First-principles data

When Sr3Cr2O6 (space group R-3c) is calculated with DFT (r2SCAN), the net moment is 0.00 μB per atom.

When Mg3FeTe4 (space group P-4m2, tetragonal) ((110) in-plane biaxial strain of +1.2%) is calculated with DFT (LDA), the volume is 30.4 Å³ per atom.

We ran r²SCAN+rVV10 on ZrSn3Te8 (space group P-3m1, trigonal) and found that its density of states within about 0.4 eV of the Fermi level is 0.507 states/eV per atom.

We ran MEAM (force field) on PtCu (space group P3m1, trigonal) ((0001) in-plane biaxial strain of +2.25%) and found that its energy relative to the unstrained cell is 11.41 meV/atom and its mean in-plane stress, positive in tension is 5.619 GPa.

We ran PBE+D3 on Sn2SSe3 (space group P-3m1) (P-3m1 order with 25% unlike pairs) (remark: doubtful: it includes the strain energy of another functional's geometry) and found that its energy of formation is -0.34 eV per atom.

We ran DFT (PBEsol) on a 2D form of FeBr2 and found that its work function is 5.06 eV.

We ran SevenNet-0 (machine-learned potential) on LaYAl2O6 (space group P-3m1, trigonal) (remark: without LO-TO splitting) and found that its top optical phonon is 857 cm⁻¹.

We ran SevenNet-0 (machine-learned potential) on Zn3S2Te (space group I-4m2) (-3% biaxial strain in the (001) plane) and found that its volume is 22.6 Å³ per atom.

We ran DFT (PBE) on wurtzite BeTe (space group P63mc) (+1.5% biaxial strain in the (0001) plane) and found that its strain normal to the (0001) plane is -0.460 %.

We ran DFT (LDA) on GaInAsSb (space group R3m, rhombohedral) (uniaxial [0001] strain of +1.5%) and found that its energy relative to the unstrained cell is 1.829 meV/atom and its uniaxial stress, positive in tension is 1.479 GPa.

We ran DFT (PBEsol) on LiAuS2 (space group Pnnm) and found that its density is 5.898 g/cm³, its mean distance to the nearest neighbour is 2.453 Å, its lattice constant a is 6.161 Å, its lattice constant b is 6.943 Å and its lattice constant c is 3.528 Å.

When LaBi2 (space group Cmce, orthorhombic) is calculated with PW91, the density of states within about 0.4 eV of the Fermi level is 0.428 states/eV per atom.

We ran PET-OMat-S (machine-learned potential) on BaAg2Pb (space group R-3m) (-2% uniaxial strain along [0001]) and found that its volume is 30.4 Å³ per atom.

We ran rev-vdW-DF2 on PbSnH8 (space group Amm2) and found that its lattice constant a is 4.795 Å, its lattice constant b is 3.929 Å, its lattice constant c is 12.77 Å, its density is 4.611 g/cm³ and its mean distance to the nearest neighbour is 1.165 Å.

When breithauptite (NiSb) (space group P63/mmc, hexagonal) (uniaxial [0001] strain of -2%) is calculated with DFT (PBEsol), the lowest optical phonon at the zone centre (negative if imaginary) is 131.7 cm⁻¹.

When a 2D form of Sb2Te3 is calculated with PBE+D3(BJ), the electron affinity is 4.13 eV.

We ran DFT (PBEsol) on ordered Ta1.5Nb1.5Sn (space group Pmm2, orthorhombic) (under uniaxial strain of +2% in the [100] direction, other dimensions fixed) and found that its mean distance to the nearest neighbour is 2.698 Å, its shortest distance from Nb to its first shell of neighbours is 2.586 Å and its longest distance from Nb to its first shell of neighbours is 3.273 Å.

When Nb2PtPdSi2 (space group Pmn21, orthorhombic) is calculated with DFT (PBE), the density of states within about 0.4 eV of the Fermi level is 0.571 states/eV per atom.

When dolomite-type BaB2SnO6 is calculated with MACE-MPA-0 (machine-learned potential), the energy of formation is -2.56 eV per atom.

We ran DFT (PBE) on CSi7 (space group R3, rhombohedral) (remark: without LO-TO splitting) and found that its top optical phonon is 657 cm⁻¹.

When HgAs2O6 (space group P-31m, trigonal) is calculated with HSE06@PBE, the calculated band gap is 2.40 eV.

When TiVO4 (space group I-4m2, tetragonal) (input structure: Imm2) is calculated with DFT (PBEsol), the energy of formation is -2.76 eV per atom.

We ran DFT (r2SCAN) on filled skutterudite CeRu4P12 and found that its volume is 15.4 Å³ per atom.

When Pb5Sb (space group R32, rhombohedral) is calculated with SCAN, the density of states within about 0.2 eV of the Fermi level is 0.460 states/eV per atom.